DFT results

At the r2SCAN level, Ti2Rh9Zn (P4/mmm) shows a permittivity at 633 nm (ε1) of -13 and a permittivity at 633 nm (ε2) of 37.

According to r2SCAN, yttrium magnesium sulfide (YMg₂S₃) (P3̄m1, no. 164) has a mean Bader charge (Y) of 1.69 e, a mean Bader charge (Mg) of 1.71 e and a mean Bader charge (S) of -1.70 e.

According to r2SCAN, TaPd5Zn (P4/mmm) has an absorption of a small sphere in water (400 to 700 nm) of 7.3 μm²/μm³ and an absorption of a small sphere in water (700 to 1350 nm) of 2.2 μm²/μm³.

According to r²SCAN+rVV10, LaSiTe₃ (P2₁/c, no. 14) has an electrons per atom (filled shells, Te 5p) of 4.4 and a band centre from the valence band top (filled shells, Te 5p) of -2.02 eV.

According to r2SCAN, calcium palladium silicide (CaPd₃Si₂) (Imma, no. 74) has a nearest neighbours (Pd–Si) of 2.44 Å and a nearest neighbours (Ca–Pd) of 3.10 Å.

According to r2SCAN, MgZrZnAl (Pmmm) has a shear modulus of 64.2 GPa, a Young's modulus of 155 GPa, a Poisson ratio of 0.21, a density of 4.78 g/cm³, a hydrostatic bulk modulus of 88.6 GPa and a universal anisotropy index of 0.50.

According to r2SCAN, intermetallic Ba₃Au₂In₄ (C2/m, no. 12) (remark: metallic, and in good metals electrons carry most of the heat) has a bulk over shear modulus of 1.97, a longitudinal sound speed of 2.89 km/s, a transverse sound speed of 1.59 km/s, a mean sound speed of 1.77 km/s, a Debye temperature of 168 K and a minimum lattice thermal conductivity of 0.34 W/(m K).

According to r2SCAN, intermetallic ZrRh₄Zn₂Ga (P4/mmm, no. 123) has an electrons per atom (filled shells, Ga 4s) of 1.2, a band centre from the Fermi level (filled shells, Ga 4s) of -7.40 eV, an electrons per atom (filled shells, Ga 4p) of 2.4 and a band centre from the Fermi level (filled shells, Ga 4p) of -3.85 eV.

According to r2SCAN, Y₄CPS₂ (P2/m, no. 10) has an interband ε2 (0.5 eV) of 0.74, an interband ε2 (0.75 eV) of 1.1, an interband ε2 (1 eV) of 1.3, an interband ε2 (1.25 eV) of 0.59, an interband ε2 (1.5 eV) of 0.47 and an interband ε2 (2 eV) of 4.6.

At the r2SCAN level, intermetallic MgCu₈In₃ (R3m, no. 160) shows a unscreened plasma energy of free electrons of 6.38 eV, a lowest plasmon of 12.46 eV, a plasmonic quality −ε1/ε2 at 633 nm of 0.54, a sunlight absorbed by an opaque piece of 29 %, a daylight through a 10 nm film of 16 % and a width of hyperbolic range of 0.00 eV.

At the HSE06 level, barium copper nitride (Ba₂CuN₂) (I4/mmm, no. 139) shows a theoretical gap of one spin of 1.61 eV.

At the r2SCAN level, intermetallic Mg₃Rh₂Pt (Cmmm, no. 65) shows a states at Fermi level with spin-orbit coupling of 0.38 per eV per atom and a cohesive energy with spin-orbit coupling of 4.09 eV/atom.

At the r²SCAN+U level, lithium cobalt aluminum fluoride (LiCoAlF₆) (P4₂nm, no. 102) shows an electrons per atom (filled shells, Co 3d) of 7.1, a band centre from the valence band top (filled shells, Co 3d) of -1.99 eV, an electrons per atom (filled shells, Al 3p) of 0.5, a band centre from the valence band top (filled shells, Al 3p) of -5.31 eV, an electrons per atom (filled shells, F 2p) of 5.7 and a band centre from the valence band top (filled shells, F 2p) of -3.99 eV.

At the r2SCAN level, CrNi6Rh (Fmmm) shows a bulk modulus of 199 GPa.

At the r2SCAN level, scandium zinc gallium oxide (Sc₄ZnGaO) (Cmcm, no. 63) shows a states at the Fermi level of 0.48 per eV per atom.

At the r2SCAN level, CaPd2Au (P4/mmm) shows a volume of 17.6 Å³ per atom.

At the r²SCAN+rVV10 level, AuSbSe2 (R-3m) shows an electron density of states mass of 1.1 m_e, an effective density of conduction states at 300 K of 2.9e+19 per cm³, a distance to the next conduction band of 1.05 eV, a hole mass of 0.63 m_e, a hole density of states mass of 4.3 m_e and an effective density of valence states at 300 K of 2.3e+20 per cm³.

At the r²SCAN+rVV10 level, Nb₂CS₂ (R3̄m, no. 166) shows a plasma frequency of 3.96 eV, a rms Fermi velocity of 5.58 ×10⁵ m/s, a resistivity times mean free path of 18.9 ×10⁻¹⁶ Ω m², a lowest plasma frequency of 1.84 eV, a highest plasma frequency of 4.67 eV and a resistivity times mean free path along best axis of 13.7 ×10⁻¹⁶ Ω m².

According to r2SCAN, Mg6AgSn (P-6m2) has a states at the Fermi level of 0.30 per eV per atom.

At the r2SCAN level, CuAlAsO (P4/nmm) shows a quadrupole coupling size (Al) of 8.13 MHz, a highest NQR line (Al) of 2.44 MHz, a field gradient Vzz (As) of -12.4 ×10²¹ V/m², a field gradient's asymmetry (As) of 0.00, a quadrupole coupling size (As) of 93.6 MHz and a highest NQR line (As) of 46.8 MHz.

According to r2SCAN, titanium bismuth arsenide (Ti₆Bi₂As) (P6̄2m, no. 189) (remark: metallic, and in good metals electrons carry most of the heat) has a bulk over shear modulus of 2.51, a longitudinal sound speed of 4.77 km/s, a transverse sound speed of 2.43 km/s, a mean sound speed of 2.72 km/s, a Debye temperature of 306 K and a minimum lattice thermal conductivity of 0.76 W/(m K).

According to r2SCAN, Sc4RhPd2Au (R-3m) has a plasma frequency of 5.47 eV, a rms Fermi velocity of 5.95 ×10⁵ m/s, a resistivity times mean free path of 10.4 ×10⁻¹⁶ Ω m², a lowest plasma frequency of 5.38 eV, a highest plasma frequency of 5.51 eV and a resistivity times mean free path along best axis of 10.2 ×10⁻¹⁶ Ω m².

At the r²SCAN+U shifted to the HSE06 gap level, cobalt tantalum niobium oxide (CoTaNbO₆) (P4₂nm, no. 102) shows a refractive index at long wavelengths of 2.30, an electronic permittivity of 5.27, a refractive index at 589 nm of 2.39, a birefringence at long wavelengths of 0.070, a birefringence at 589 nm of 0.065 and a Abbe number of 17.

At the r2SCAN level, intermetallic W₂NiPt₈ (C2/m, no. 12) shows a states at the Fermi level per eV per atom of its element (W 5d) of 1.05, a states at the Fermi level per eV per atom of its element (Ni 3d) of 1.17 and a states at the Fermi level per eV per atom of its element (Pt 5d) of 0.65.

According to r2SCAN, TiNbCAs (P6₃mc, no. 186) has a colour CIELAB (L*) of 75, a colour CIELAB (a*) of 1, a colour CIELAB (b*) of 0.00 and a colour CIELAB (C*) of 1.

According to r2SCAN, the 193Ir Mössbauer spectrum of sodium magnesium iridium oxide (Na₂MgIrO₄) (P2/m, no. 10) has an isomer shift against Ir metal (Ir) of -0.93 mm/s.

At the r²SCAN+U level, cobalt indium fluoride (CoInF₅) (C2/c, no. 15) shows an electrons per atom (filled shells, Co 3d) of 7.1, a band centre from the valence band top (filled shells, Co 3d) of -2.11 eV, an electrons per atom (filled shells, In 5s) of 0.4, a band centre from the valence band top (filled shells, In 5s) of -6.61 eV, an electrons per atom (filled shells, In 5p) of 0.5 and a band centre from the valence band top (filled shells, In 5p) of -4.86 eV.

At the r²SCAN+U level, ScCrAsO₆ (P4₂nm, no. 102) shows an electron density of states mass of 7.6 m_e, an effective density of conduction states at 300 K of 5.2e+20 per cm³, a distance to the next conduction band of its spin of 0.00 eV, a distance to the conduction bottom of the other spin of 1.91 eV, a hole mass of 2.8 m_e and a hole density of states mass of 1.9 m_e.

According to r2SCAN, Sc₅As₂P₂ (Cmce, no. 64) has a formation energy of -1.44 eV per atom.

At the r2SCAN level, TiCrCo (Imma) shows a mean interband ε2 from 800 to 2500 nm of 45.

According to r2SCAN, intermetallic Hf₄PdAg (P4/mmm, no. 123) has a theoretical band gap with spin-orbit coupling of 0.00 eV.

At the r2SCAN level, intermetallic LaMg₂In₂ (P4/nmm, no. 129) shows a volume of 26.4 Å³ per atom.